crystal, case, theory, remark, result
amorphous In-Ga-Zn oxide (In:Ga:Zn = 1:1:2), "O atom (neighbours Ga at 1.86 Å (which has 4 O), Zn at 1.91 Å (4 O), In at 2.13 Å (3 O); 3.41 Å from the defect) at an O vacancy (charge 0; the missing O was bonded to 1 In, 1 Ga and 2 Zn; nearest metals In at 1.5 Å, Zn at 2.2 Å, Zn at 2.3 Å, Ga at 2.7 Å and Zn at 3.5 Å), 1 eV broadening, energy scale calibrated to ZnO's measured peak", r²SCAN with a full core hole, not checked against measurements; a learned potential made the glass, oxygen K-edge photoabsorption cross section at peak 1 of 4 1.06 Mb; cross section at the 2nd of 4 maxima in the O K-edge NEXAFS 1.05 Mb; photoabsorption cross-section σ at the 3rd of 4 O K-edge peaks 0.43 Mb; O K-edge absorption cross section at the 4th of 4 peaks 0.41 Mb
outward diffusion of B at the Ru/Si-terminated CsCl-type RuSi(110) surface, "1.4 B nm⁻², initial state: lowest-energy site 2.15–4.3 Å deep, final state: lowest-energy site ≤ 2.15 Å deep", r²SCAN+rVV10 + harmonic transition-state theory on rescaled rev-vdW-DF2 geometries and vibrations, not checked against measurements, "log₁₀ k (T = 200 °C, k in s⁻¹) -12.6; log₁₀ k (T = 300 °C, k in s⁻¹) -8.1; log₁₀ k (T = 400 °C, k in s⁻¹) -5.0"
SiF4 adsorbed on the clean Pt(111) surface, "adsorbed as the whole molecule, 0.94 per square nanometre", r²SCAN+rVV10, this method missed its lab check, "adsorption energy, negative when adsorption is favourable -0.35 eV"
a-SiO2 slab with 4.1 surface OH per nm², "reaction O-H* + Hf(NMe2)4 → O-Hf(NMe2)3* + HNMe2 (Hf(NMe2)4 = tetrakis(dimethylamido)hafnium) at a full inhibitor layer of 1,3-diisopropylimidazol-2-ylidene (bound by IiPr + H* → C9H17N2*; 0.7 per nm²), 1.45 nm² surface unit cell, gas-phase pressure of 10 Pa", transition-state theory on optB88-vdW//r²SCAN+rVV10, "not checked against measurements; from a constrained structure, not a true saddle; one patch of a glass that a learned potential made; the slab has a lower form; with estimated vibrations", "log10 of the net turnover frequency in s⁻¹ at 150 °C, neglecting competing reactions 4.1; log10 of the net turnover frequency in s⁻¹ at 250 °C, neglecting competing reactions 4.1; log10 of the net turnover frequency in s⁻¹ at 350 °C, neglecting competing reactions 4.0"
Si–Si backbond rupture by HF in an aqueous medium at a Si(100) site modeled as SiHF-Si on an edge of a Si10 cage with H termination, "3 additional explicit water molecules, 1 M etchant, associative mechanism", r²SCAN-D4/SMD//B3LYP-D4, "this method missed its lab check; B3LYP-D4 and ωB97M-V disagree, so the saddle may be misplaced", ΔG‡ at 25 °C (maximum rise in G from the reactants or any prior minimum) 72.7 kJ mol⁻¹; decadic logarithm of the Eyring–Polanyi rate per bond in s⁻¹ at 25 °C with etchant at 1 mol dm⁻³ 0.0
low-density a-InGaZnO4 model with ρ = 4.75 g·cm⁻³, "O atom (bonded to 1 Ga and 1 Zn; to 1 In, 1 Ga and 1 Zn without the defect; 1.48 Å from the defect) at interstitial H (charge +1; as a hydroxyl; nearest metals Zn at 2.5 Å, In at 2.6 Å, Ga at 2.6 Å, Zn at 2.6 Å and Zn at 2.8 Å)", r2SCAN meta-GGA, such values missed their lab check; a learned potential made the glass; includes a lasting rearrangement of the glass, NQCC C_Q for ¹⁷O -4.54 MHz; EFG asymmetry parameter η 0.77
RuCl(CO)2* on Ru(0001), -, optB88-vdW//rev-vdW-DF2, the same calculation in rev-vdW-DF2 missed its lab check, "ΔE_f (vs. Ru(s), CH4(g), H2O(g), HCl(g), H2(g)) 1.33 eV"
pair of neutral Mo and Ag atoms in vacuum, "lowest potential curve found, separated-atom asymptote set to zero", scalar-relativistic ωB97M-V, not checked against measurements, E_int at R = 0.7 Å 961.0 eV; E_int at R = 0.8 Å 561.0 eV; E_int at R = 0.9 Å 334.2 eV; E_int at R = 1 Å 205.6 eV; E_int at R = 1.1 Å 130.0 eV; E_int at R = 1.2 Å 83.69 eV